HSE06@PBE gives LuNbO4 (P2/c) (+1.5% biaxial strain in the (001) plane, other dimensions held) a computed band gap of 5.45 eV. HSE06 gives Sn4GeS3Te2 (Cm) (remark: doubtful: the step to a band edge, which was taken from another method's bands, may not hold here) a computed band gap of 0.00 eV.